Computed values

CClN [I4mm], at 6 GPa
functional: HSE06+D3
cell length a: 4.357 Å
c lattice constant: 5.397 Å
density: 1.993 g/cm3
⟨dNN⟩: 1.299 Å
shortest Cl nearest-neighbour distance: 1.589 Å
maximum first-shell Cl–neighbour separation r_max: 1.589 Å

ordered In0.5Al0.5S [Cm, no. 8], fixed InAlSe2 cell
functional: r²SCAN
bulk modulus B: 8 GPa

Hg3AsCl3 [Pm, no. 6]
functional: PBEsol
V/N: 29.2 Å^3/atom

InScTe2 [P-3m1, no. 164]
functional: WC
ΘD (elastic): 197.7 K

CsAs4N3O6 [P6/mmm]
functional: GAM
me*: 0.45 mₑ

alpha-MoCl4, fixed NbCl4 cell
functional: r2SCAN+rVV10
remark: doubtful: the cells may be in different spin or electronic states, so their differences needn't come from the stated change
net spin moment: 0.20 μB per atom

TaSr2NO3 [Immm, no. 71], at p = 4 GPa
functional: HSE06
cell length a: 3.972 Å
b-axis length: 4.021 Å
c lattice constant: 12.53 Å
density: 6.940 g/cm3
⟨dNN⟩: 2.124 Å
shortest Sr nearest-neighbour distance: 2.423 Å

Ba2KO6I [R-3, no. 148]
functional: WC
direction-averaged hole mass mh (harmonic mean): 2.405 mₑ